DFT results

According to DFT-PBEsol, Ag4Zn2InGa (Cmmm) (+1.5% uniaxial strain along [001]) has a DOS within ~0.2 eV of EF of 0.274 states/eV per atom.
At the DFT-PBEsol level, CInTa₂ (R3m) shows a DOS within ~0.2 eV of EF of 0.387 states/eV per atom and an average Fermi velocity of 4.996 10⁵ m/s.